{"formula": "aluminum nitride", "case": "B_{Al}–B_{Al}, spin-1/2 center with charge +1 and roughly C1 symmetry", "xc": "PBEsol on HSE06 geometries", "N↑ − N↓ summed over all Al atoms [electrons]": 0.03, "N↑ − N↓ summed over all B atoms [electrons]": 0.00, "N↑ − N↓ summed over all N atoms [electrons]": 0.97}
{"formula": "theta-Al2O3", "sg": "C2/m", "case": "Mg on Al's site, charge 0, spin 1/2, on the Al site with 6 O at a mean 1.93 Å, about C1 symmetry", "xc": "r²SCAN on HSE06 geometries", "remark": "HSE06, which gave the structure, may spread the hole too far", "N↑ − N↓ summed over all Al atoms [electrons]": -0.02, "N↑ − N↓ summed over all Mg atoms [electrons]": 0.00, "N↑ − N↓ summed over all O atoms [electrons]": 1.02}